Calculated properties

YCuMnGe2 in I-4m2 | DFT-HSE06 | lowest optical phonon at the zone centre (negative if imaginary): 91.68 cm⁻¹
orthorhombic VAu5 in Amm2 | DFT-r2SCAN (remark: doubtful: this method may have relaxed the cell to another structure than the given one) | density of states within about 0.4 eV of the Fermi level: 0.461 states/eV per atom | spin polarisation near the Fermi level: 26.77 % | highest zone-centre vibration of the computed cell: 187.7 cm⁻¹